formula, symmetry, system, theory, result
La2Zn6Ge3, P-62m, -, "r2SCAN, with independent particles", optical constant k of the film at 365 nm 3.43; 365 nm refractive index (RI) of the film 2.60
Fe2 La7 Li2 Na1 O16, Cm, -, r²SCAN, enthalpy of formation -3.0 eV/atom
MgGa2SnN4, I-42m, -, Boltzmann equation in r2SCAN, "relative coherence contribution to the lattice thermal conductivity at room temperature (BTE, r2SCAN) 0.22 %; ratio of largest to smallest principal lattice thermal conductivity at room temperature from the phonon Boltzmann equation at the r²SCAN level 1.04; minimum over directions of the lattice thermal conductivity κl at room temperature from r2SCAN Boltzmann transport 67.44 W/(m K); mean relative spectral width of the phonon modes at room temperature from Boltzmann transport theory at the r²SCAN level 0.41 %; average lattice thermal conductivity at room temperature (r2SCAN) 68.2 W/(m K)"
Lu1 Mo1 O4, C2/c, -, "r2SCAN, Reuss's bound at 300 K", Reuss bulk modulus KR at room temperature (r2SCAN) 163.4 GPa
AgCd2GaSe2S2, Cm, -, r2SCAN+rVV10, "κph,a (300 K, r2SCAN BTE) 0.78 W/(m K); b-axis lattice thermal conductivity at room temperature from the Boltzmann transport equation with r2SCAN 1.19 W/(m K); κL,c(300 K) from DFT (r2SCAN) + phonon BTE 0.91 W/(m K); phonon MFP at 50% of cumulative κL at room temperature from the Boltzmann transport equation with r2SCAN 9.6 nm; r2SCAN-BTE orientationally averaged lattice thermal conductivity at room temperature in the isotopically pure limit 0.97 W/(m K); 4-phonon to total scattering rate ratio for heat-carrying modes (phonon BTE, r2SCAN, 300 K) 32.0 %"
Mo1 Ru7, P-6m2, (20-21) facet, r²SCAN, surface energy per unit area 3.1 J/m^2
Bi1 Tb5 Te5, C2/m, -, r2SCAN+rVV10, enthalpy of formation -1.6 eV/atom
SrAu2GeSe4, I222, -, r2SCAN+rVV10, net spin moment 0.0 μ_B/atom
Ti2AsTe2, R-3m, -, r²SCAN, calculated density 5.91 g/cc; E_compound − E_competing phases -3 meV atom⁻¹; cohesive energy (E_coh) 4.28 eV/atom; electronic density of states at the Fermi level N(EF) 0.45 per eV per atom
C4 Ti3 V1, Cmmm, -, anisotropic Eliashberg theory in r2SCAN, "anisotropic Migdal–Eliashberg critical temperature Tc (r²SCAN, SOC-corrected where applicable) 3.4 K"
Ge1 H6 K2, Fm-3m, -, r2SCAN+rVV10, shear modulus of elasticity 13 GPa; modulus of elasticity 31 GPa
pyrochlore Lu2Ti2O7, Fd-3m, -, DD-RSH-CAM with spin-orbit coupling, computed band gap Eg 5.3 eV